First-principles data

Compound  Symmetry  Theory  Formation energy from the elements [eV per atom]
Zr2InC  R-3m, rhombohedral  r2SCAN meta-GGA  -0.81
La6Ni2Bi  Immm  r2SCAN meta-GGA  -0.37
Zn3Ga4Al3Ge3N13  P21  r2SCAN meta-GGA  -0.72
PtMoO4  P21/c  r2SCAN+U  -1.37
Sc4O3N2  Cmcm, orthorhombic  r2SCAN meta-GGA  -3.02
Sr5BiP2F  I4/mcm  r2SCAN meta-GGA  -1.81
ordered InTa0.5Nb0.5O3  Imm2, orthorhombic  r2SCAN meta-GGA  -2.37
MoAlSi  Pnma, orthorhombic  r2SCAN meta-GGA  -0.29